First-principles data

HSE06 predicts that Ga4AlPAs4 (R3m) has a lowest optical phonon at the zone centre (negative if imaginary) of 48.85 cm⁻¹.